Simulation summary

Within a mean-field microkinetic model on rev-vdW-DF2 (worse than guessing on published processes), thermal Rh ALD (Rh(C$_2$H$_4$)$_2$(acac) + HCOOH) on Rh(111) (doses: 10 Pa for 2 s then 100 Pa for 10 s, with 5 s purges, acac: acetylacetonate) (remark: this model missed its lab check; the model has no sink for the precursor's carbon, so any that stays limits growth; self-limited growth, with solid C favoured) is found to have a net GPC (Rh, 300 °C) of 0.43 atoms/nm² and a net GPC (Rh, 400 °C) of 2.4 atoms/nm².